DFT results

β-silicon nitride [P6₃/m, hexagonal], As on the Si site (As_Si), charge -2, spin 1/2, about C1 symmetry, nucleus: N with 3 Si at 1.72 to 1.75 Å, 3.06 Å from the atom with the most spin; r2SCAN on HSE06 geometries (remark: this charge is never the stable one; in a test radical the isotropic part was over 25% off the all-electron value); a_iso(¹⁴N): 7.06 MHz; axial part b of the ¹⁴N hyperfine interaction (A∥ = a_iso + 2b): 2.03 MHz